F-terminated α-Al$_{2}$O$_{3}$(0001) (10.2 F/nm²), reaction Al* + F* + Hhfac(g) → Al(hfac)* + HF(g) at a top Al atom (originally bonded to 3 F and 3 O), in a rebuilt form of the surface, 1.37 nm² cell | rev-vdW-DF2//r2SCAN+rVV10 (remark: not checked against measurements; the starting site has a lower form; the surface has many rebuilt forms, and lower ones may exist) | reaction energy of the ligand's uptake: -0.89 eV
gas-phase DEA channel Si(NCO)$_{2}$ + e⁻ → Si(NCO) + NCO⁻ | r2SCAN-D4//ωB97X-D3(BJ) (remark: not checked against measurements) | thermochemical threshold energy at 0 K: 1.26 eV
an isolated pair of neutral Li and Lu atoms, lowest electronic state found, spin-unrestricted | scalar-relativistic r2SCAN | net number of unpaired spins (1.5 Å apart): 2 | net number of unpaired spins (1.6 Å apart): 2 | net number of unpaired spins (1.8 Å apart): 2 | net number of unpaired spins (2 Å apart): 2 | net number of unpaired spins (2.2 Å apart): 2 | net number of unpaired spins (2.4 Å apart): 2
amorphous Si3N4 with 4.3 NH2 and 4.3 NH per nm², reaction [C6H4N3]* + Ru(EtCp)2 → EtCp* + [C6H4N3]Ru(EtCp) (Ru(EtCp)2 = bis(ethylcyclopentadienyl)ruthenium) at a full inhibitor layer of benzotriazole (bound by benzotriazole + NH2* → C6H4N3* + NH3; 3.4 per nm²), less one molecule per cell,, 1.16 nm² cell, gas at 10 Pa | transition-state theory on rev-vdW-DF2//r2SCAN+rVV10 (remark: not checked against measurements; from a constrained structure, not a true saddle; its edge-sharing tetrahedra may be unusually reactive; one patch of a glass that a learned potential made; the slab has a lower form; with estimated vibrations) | log10 of the rate constant of the reaction from the adsorbed state in s⁻¹ (250 °C): -37.9
bare W(110) surface, reaction HfCl4 → HfCl4* (between the inhibitors) at a full inhibitor layer of butyl(dimethylamino)dimethylsilane (bound by SiMe2(nBu)(NMe2) → SiC8H20N* + ½ H2; 2.0 per nm²), less one molecule per cell,, 1.48 nm² cell | optB88-vdW//r2SCAN+rVV10 (remark: not checked against measurements; the top may be a constrained point on the way into the layer) | transition-state energy (relative to the separated reactants): -0.59 eV | activation barrier (from the adsorbed state): 0.12 eV
As-for-Si substitution at the (211) twin boundary in C11b MoSi$_{2}$, substituting for Si 2.5 Å from the boundary plane, one solute atom per 0.85 nm² | r²SCAN (remark: not checked against measurements) | segregation energy from a substitutional site in bulk MoSi2 (negative if bound): -0.17 eV
vapor-phase ZrCl$_{4}$(CO) splitting into neutral ZrCl$_{4}$ and CO fragments | r2SCAN-D4//ωB97X-D3(BJ) (remark: not checked against measurements) | bond dissociation energy at 0 K: 0.27 eV
process Nb(O)H$_{2}$(g) + e⁻ → Nb(O)H(g) + H⁺(g) + 2e⁻ | ωB97M-V//ωB97X-D3(BJ) (remark: not checked against measurements) | thermochemical threshold energy at 0 K: 16.37 eV
polar orthorhombic hafnium oxide (Pca2$_{1}$), V$_{\mathrm{Hf}}$-mediated Si$_{\mathrm{Hf}}$ diffusion, path: the lowest for long-range travel along one line, charge -4 | r²SCAN (remark: a rival form or path lies close; not checked against measurements) | lowest principal value of the saddle's elastic dipole less the ground state's orientation average (positive if it expands the crystal): -19.9 eV | middle principal value of the saddle's elastic dipole less the ground state's orientation average (positive if it expands the crystal): -9.0 eV | highest principal value of the saddle's elastic dipole less the ground state's orientation average (positive if it expands the crystal): -4.7 eV
180° domain wall on the (100) plane in tetragonal PbTiO$_{3}$, at -1% biaxial strain across the polar axis | HSE06 on r2SCAN+rVV10 geometries (remark: not checked against measurements) | wall energy: 294.7 mJ/m²
ionizing electron collision that splits a free HfS molecule to give S + Hf⁺ + 2e | CCSD(T)//ωB97X-D3(BJ) (remark: not checked against measurements; includes a large, rough spin-orbit shift; an atom's spin-orbit lowering may be too small) | thermochemical threshold energy at 0 K: 12.47 eV
HF$_{2}$⁻ attack on SiH(GeH$_{3}$)F–H (molecular model of SiGe) in water with rupture of the Si–H bond, 3 further explicit waters, etchant at 1 mol/L, associative path | DLPNO-CCSD(T)/CBS//B3LYP-D4 plus ωB97M-V/SMD solvation (remark: this method missed its lab check) | Gibbs energy barrier at 25 °C (largest rise from the reactants or any minimum reached first): 65.8 kJ/mol | log10 of the Eyring rate per bond in s⁻¹ (25 °C, 1 mol/L of etchant): 1.3
cubic trimolybdenum silicide (Mo$_{3}$Si) (Pm$\bar{3}$n), bound F–vacancy pair, with the vacancy on the Mo site,, F next to 3 Mo and 3 Si | r²SCAN | Bader charge of F: -0.78 e | Bader volume of F: 9.0 Å³
missing O atom near the interface of amorphous SiO$_{2}$ with amorphous InGaZnO$_{4}$, 6.4 Å into the amorphous InGaZnO4 from interface 1, at a site bonded to 1 Ga + 1 In + 1 Zn | r²SCAN (remark: one site in one model; a nearby site is lower; a lower state of another sort isn't counted; a lower structure may be missing; the same calculation in HSE06 missed its lab check) | effective correlation energy U (charge +1): -0.78 eV
non-crystalline InGaZnO$_{4}$, O atom (bonded to 1 In, 1 Ga and 2 Zn; 2.75 Å from the defect) at interstitial H (charge +1; as a hydroxyl; nearest metals Ga at 2.5 Å, Zn at 2.5 Å, Zn at 2.7 Å, Ga at 2.8 Å and Ga at 3.0 Å) | HSE06 on r2SCAN geometries (remark: such values missed their lab check; a learned potential made the glass; includes a lasting rearrangement of the glass) | quadrupole coupling C_Q of ¹⁷O: -2.63 MHz
gas-phase DEA reaction SnHCl$_{2}$ + e⁻ → SnHCl + Cl⁻ | B2GP-PLYP-D3(BJ)//ωB97X-D3(BJ) (remark: not checked against measurements) | thermochemical threshold energy at 0 K: -1.13 eV
AlClI$_{2}$ adsorbed on the Al-terminated θ-CuAl$_{2}$(001) surface | detailed balance with unit sticking on RPBE//rev-vdW-DF2 (remark: the same calculation in rev-vdW-DF2 missed its lab check on binding energies) | log10 of the desorption rate constant in s⁻¹ (200 °C): 4.1 | log10 of the desorption rate constant in s⁻¹ (300 °C): 6.3 | log10 of the desorption rate constant in s⁻¹ (400 °C): 7.8
clean NiO(100) slab, reaction Ni* + Al(CH3)3(g) → [1 Al in Ni's place, with 1 CH3 adsorbed]* + Ni(CH3)2(g) at a top Ni atom (originally bonded to 5 O), 1.38 nm² cell | rev-vdW-DF2//r2SCAN+rVV10 (remark: not checked against measurements; another spin state is close in energy) | reaction energy of the conversion: -1.26 eV
process GaF$_{2}$I(g) + e⁻ → GaF$_{2}$(g) + I⁺(g) + 2e⁻ | B2GP-PLYP-D3(BJ)//ωB97X-D3(BJ) (remark: not checked against measurements) | thermochemical threshold energy at 0 K: 13.23 eV
CoSi2 (Fm-3m), 0.2 at.% excess Co | r2SCAN + transition-state theory with r2SCAN vibrations (remark: this method missed its lab check on diffusion in compounds; a lower path may exist) | Arrhenius activation energy at 300 °C of the net-transport (not tracer) diffusivity of Co: 2.68 eV | activation volume of the net-transport (not tracer) diffusivity of Co: 0.52 atomic volumes
pristine RuAl (110) facet, F atom (bonded to Si; one of 2 alike) of intact adsorbed SiF2, coverage 1.00 per nm² | PBEsol ΔSCF on r2SCAN+rVV10 geometries (remark: its lab check passed, but had no case like this) | core-level F 1s binding energy (from the Fermi level, calibrated to one measured line): 684.94 eV
acid dissociation [NbO(OH)3(H2O)2] ⇌ [NbO(OH)4(H2O)]⁻ + H⁺ in water | ωB97M-V/SMD//B3LYP-D4 with 12 explicit outer waters plus a DLPNO-CCSD(T) correction found without them (remark: the same calculation in ωB97M-V/SMD missed its lab check; the method's mean absolute error on like measurements is 1.9 log units) | pKa at 25 °C: 7.1
dried amorphous SiO$_{2}$ substrate with exposed, strained silicon sites and 1.4 × 10¹⁴ free OH groups per cm², C atom (in C2H4O; bonded to H, O and C, and to O of the surface) of reacted MeCHO (inserted into a surface Si-O bond), coverage 0.69 per nm² | r2SCAN ΔSCF on r2SCAN+rVV10 geometries (remark: its lab check passed, but had no case like this; one small patch, and a learned potential made the glass; the surface is metastable, as it has a lower form; other products may be lower) | core-level C 1s binding energy (from the vacuum level of the adsorbate-free surface, calibrated to one measured line): 293.93 eV
a-InGaZnO (In:Ga:Zn = 1:1:2), O vacancy (charge +1; the missing O was bonded to 1 Ga and 2 Zn; nearest metals Ga at 1.9 Å, Zn at 2.1 Å, Zn at 2.5 Å, Zn at 3.2 Å and Ga at 3.3 Å) | HSE (remark: not checked against measurements; a learned potential made the glass) | energy relative to the mean of the two neighbouring charge states (positive if this form is never stable): 0.43 eV